Calculations on a neutral lanthanum vacancy in LaYBC2 (I4mm, no. 107) (25-atom cell) with r²SCAN yield a mean density of states in a window of roughly ±0.4 eV centred on E_F of 0.229 states/eV per atom. Calculations on TiRh3Au5 (Imm2) with PET-OMat-S (machine-learned potential) yield a polycrystalline transverse sound velocity of 1.791 km s⁻¹ and a Debye temperature from elastic constants of 236.8 K. With GGA-PBEsol, we obtain for a film, in (110) orientation, of GaN (gallium(III) nitride) (about 8 Å thick) a theoretical bandgap of 0.0 eV. With r²SCAN, we obtain for In substituting for Mn in Heusler Co2MnGa (Fm-3m) (1 in 8) a substitution energy of 1.6 eV. Calculations on a neutral lanthanum vacancy (13-fold site) in La9In3O2 (P-3m1, no. 164) (28-atom cell) with GGA-PBEsol yield a mean density of states in a window of roughly ±0.4 eV centred on E_F of 0.998 states/eV per atom. With GGA-PBEsol, we obtain for the (11-20) surface of RuCo2PtAl4 (R-3m) (8.3 Å film) a work function of 4.9 eV. With BEEF-vdW, we obtain for Ca2MnI6 (R-3, no. 148) (remark: doubtful: it includes the strain energy of another functional's geometry) a formation energy of -1.5 eV/atom. With PET-OMAD-S (machine-learned potential), we obtain for Ba3ZnHgP4 (Cm, no. 8) a formation energy of -0.8 eV/atom.